free-standing GaTe monolayer with an Cl adatom by HSE06 (remark: such sites, shapes and spins missed their lab check) -> Cl height above the top atomic layer in charge state 0 2.72 Å, Bader charge of the Cl atom in charge state 0 -0.63 e, overall spin moment when the charge is -1 0.0 μB, separation between the Cl atom and its closest neighbour, Te, for q = -1 3.14 Å, Cl height above the top atomic layer in charge state -1 2.13 Å, Bader charge of the Cl atom in charge state -1 -0.75 e